DFT results

DFT-r2SCAN run on U3B2N3 in Cmmm, no. 65 (remark: the crystal is unstable) finished: exothermicity of the reaction with ice = 2.95 eV per molecule
DFT-r2SCAN run on UGa2 in P6/mmm, no. 191 finished: exothermicity of the reaction with ice = 3.26 eV per molecule